DFT results

Q: What does HSE06 on r2SCAN+rVV10 geometries give for a substrate-free ZrO2 film with a thickness of 6 cation layers, cut parallel to the (100) plane of the polar Pca21 crystal (c as the polar axis, 2 O removed from each side per 26 Å² cell, 2 F added for every O removed) (remark: not checked against measurements; the k-mesh can miss a band edge)?
A: The electron affinity from the bulk CBM, averaged over both surfaces is 4.74 eV.